{"formula": "CH3 adsorbed on Al/Ni-terminated NiAl(110) precovered with 2.4 dmap per nm²", "case": "1.64 nm² cell, dmap: 1-dimethylamino-2-propoxide", "xc": "rev-vdW-DF2", "remark": "the layer rearranges into a lower form than its reference", "minimum adsorbate–surface C–Al distance [angstrom]": 2.06, "minimum adsorbate–surface C–Ni distance [angstrom]": 2.21, "longest C-H bond length in the adsorbate [angstrom]": 1.13}